The band of the Si-H stretch of SiH bonded to three Si (one mode per cell) at the reacting site after the step NH3(g) → NH2* + H* (at two bonded surface atoms (bare Si and bare Si)) on otherwise H-covered Si(110) (1.3 nm² cell) was studied in r2SCAN+rVV10 (remark: the product may have lower forms), where its harmonic wavenumber equals 2145 cm-1, its anharmonic wavenumber (Morse estimate) equals 2065 cm-1 and its harmonic wavenumber with D in place of H equals 1542 cm-1.